With r²SCAN, we obtain for an In atom (bonded to 4 O; to 5 O without the defect; 2.29 Å from the defect) at an O vacancy (charge +2; the missing O was bonded to 2 In and 1 Zn; nearest metals In at 1.9 Å, In at 2.3 Å, Zn at 2.4 Å, Ga at 3.4 Å and Ga at 3.5 Å) in amorphous InGaZnO4 (remark: not checked against measurements; a learned potential made the glass; includes a lasting rearrangement of the glass; without the cell's charged background, about 0.2 eV higher per unit of positive charge; with the core hole its sign may differ) an initial-state In 1s binding-energy shift (relative to its element's mean in the defect-free film) of -0.25 eV and an initial-state In 1s binding-energy shift (relative to the same atom without the defect) of -0.01 eV.